{"formula": "Ta2Ru3", "sg": "Pnma", "xc": "r2SCAN", "mass density [g/cc]": 14.35, "energy relative to the most stable decomposition products [meV/atom]": -19, "cohesive energy (E_coh) [eV atom⁻¹]": 7.39, "density of states at the Fermi level [per eV per atom]": 0.34}
{"formula": "monoclinic ZnHf₂O₅", "sg": "Cc, monoclinic", "xc": "r2SCAN", "mass density [g/cc]": 9.10, "energy relative to the most stable decomposition products [meV/atom]": 30, "cohesive energy (E_coh) [eV atom⁻¹]": 6.78}